Calculated properties

| crystal | space group | functional | remark | result |
|---|---|---|---|---|
| Cu4In4SeS7 | Imm2 | PBEsol | - | reflectance at 589 nm 27.37 %; refractive index at 589 nm 2.915; extinction coefficient at 589 nm 0.853; refractive index at 193 nm 1.832; extinction coefficient at 193 nm 1.748 |
| U3FePt2Ga3 | P-6 | SOGGA | doubtful | net magnetic moment 0.5 μB per atom |